clean α-Al₂O₃(0001), reaction Al* + CH3COOH(g) → Al(CH3COO)* + H* (on O) at a top Al atom (originally bonded to 3 O), 1.37 nm² cell; RPBE//r2SCAN+rVV10 (remark: not checked against measurements); reaction energy of the ligand's uptake -1.63 eV
Cu2O(100) with 5.6 bridging OH per nm² (a model of copper's native oxide), reaction MoO2Br2 → MoO2Br* + Br* (with one of the surface's OH pulled off it and onto the Mo), 1.43 nm² cell; r2SCAN+rVV10 (remark: not checked against measurements); energy change of reaction from isolated reactants to adsorbed products -1.87 eV